Simulation summary

bare hexagonal La2O3(0001), C atom (in C4F3; bonded to 2 C, and to La of the surface) of reacted hexafluorobutadiene (split into 3 × F (on La) and C4F3 (on La and O)), coverage 0.83 per nm² / r²SCAN+rVV10 (remark: other products may be lower) / minimum bond distance r<sub>min</sub>(C–C): 1.30 Å / longest C–C bond: 1.34 Å / carbon–lanthanum bond distance to the surface: 3.11 Å / height h above the top non-H atom of the adsorbate-free slab: 2.5 Å
adsorbate-free Cu (111) facet, C atom (bonded to 4 C; one of 2 alike) of intact adsorbed 2,2,6,6-tetramethyl-3,5-heptanedione (enol), at a coverage of 0.67/nm² / r²SCAN+rVV10 / minimum bond distance r<sub>min</sub>(C–C): 1.52 Å / longest C–C bond: 1.54 Å / height h above the top non-H atom of the adsorbate-free slab: 3.9 Å